DFT results

HSE06 predicts that the vacancy–carbon complex (V(N)–C(N)) in c-boron nitride (charge -1, spin 1/2, about Cs symmetry, nucleus: C with 4 B at 1.56 to 1.59 Å, part of the defect, 3.86 Å from the atom with the most spin) has a ¹³C isotropic hyperfine parameter a_iso of -3.32 MHz, an anisotropic ¹³C HFC A_aniso (A∥ = A_iso + 2A_aniso) of 0.66 MHz and a site spin magnetisation (Voronoi-cell integration) of -0.001 electrons.
PBEsol ΔSCF on r2SCAN geometries predicts that Ti on Hf's site next to interstitial H in HfSiO4 [I41/amd] (charge +1, atom: Si with 4 O at 1.60 to 1.71 Å, 2.2 Å from the defect) (remark: such values missed their lab check; the frozen core may make Si's shifts 10 to 20% too large) has a binding-energy shift of the Si 2p photoemission peak from its position in the defect-free material of 0.78 eV.
HSE06 on r2SCAN geometries gives an O atom (bonded to 2 Ga and 2 Zn; 3.22 Å from the defect) at an O vacancy (charge +2; the missing O was bonded to 3 Ga; nearest metals Ga at 1.6 Å, Ga at 2.2 Å, Ga at 2.6 Å, Ga at 3.3 Å and Ga at 3.4 Å) in amorphous Ga-Zn oxide (Ga:Zn = 5:1) (remark: such values missed their lab check; a learned potential made the glass; includes a lasting rearrangement of the glass) a nuclear quadrupole coupling constant C_Q of ¹⁷O of 2.66 MHz.
PBEsol on HSE06 geometries predicts that the oxygen–zirconium complex (O(i)–Zr(Hf)) in baddeleyite-type hafnium oxide (charge +1, spin 1/2, about C1 symmetry, nucleus: Hf with 8 O at 2.06 to 2.58 Å, 2.58 Å from the atom with the most spin) (remark: this charge is never the stable one) has a site spin magnetisation (Voronoi-cell integration) of -0.003 electrons.